DFT results

Calculations on CsTbCdSe3 in Cmcm with r²SCAN+rVV10 yield a nearest-neighbour Cd–Se distance of 2.59 Å, a nearest-neighbour Tb–Se distance of 2.91 Å and a nearest-neighbour Cs–Se distance of 3.60 Å.